| crystal | symmetry | system | functional | remark | result |
|---|---|---|---|---|---|
| Cu2FeSnS4 | Fmm2 | - | DFT-PBEsol | - | calculated E_LUMO − E_HOMO 0.000 eV |
| Li4Nb3Mn3Te2O16 | Cm | neutral Mn_{Li} defect (site 4 of 4), 28-atom cell | PBE0 | not the ground state | calculated E_LUMO − E_HOMO 1.749 eV; total spin magnetic moment of the cell 20 μ_B; largest single-site spin moment (m_max) 4.156 μ_B |
| NbVO5 | Cc | N_{O} defect (site 3 of 5), 3.33% N | DFT-r2SCAN | - | calculated E_LUMO − E_HOMO 1.323 eV |
| Ga8Te4Se3S | P3m1 | - | PBE+D3(BJ) | - | calculated E_LUMO − E_HOMO 0.137 eV |
| GeSi4 | R3m | neutral Si vacancy (site 2 of 8), 40-atom cell | RPBE | - | calculated E_LUMO − E_HOMO 0.000 eV |
| Ge5Si | P3m1 | - | rev-vdW-DF2 | - | calculated E_LUMO − E_HOMO 0.000 eV |
| Ga3Al5As4Sb4 | P3m1 | Be_{Al} defect (site 4 of 5), 6.67% Be | DFT-PBEsol | - | calculated E_LUMO − E_HOMO 0.000 eV |
| Al6SbAs5 | P31m | neutral Al-on-As antisite (site 1 of 2), 36-atom cell | DFT-HSE06 | - | calculated E_LUMO − E_HOMO 0.361 eV; largest single-site spin moment (m_max) 0.164 μ_B |
| Sc3InN4 | Pmmm | Cd substituting for In, 1 in 4 | DFT-PBEsol | - | calculated E_LUMO − E_HOMO 0.000 eV |
| ordered Ge0.375Si0.625 | Cmm2 | neutral V_{Si} defect (site 3 of 3), 32-atom cell | DFT-r2SCAN | - | calculated E_LUMO − E_HOMO 0.000 eV |
| SnSi11 | Cm | - | DFT-PBEsol | - | calculated E_LUMO − E_HOMO 0.124 eV |
| ordered In0.75Ga0.25N | P3m1 | Pb_{Ga} defect, 1 in 4 | DFT-PBEsol | - | calculated E_LUMO − E_HOMO 0.000 eV |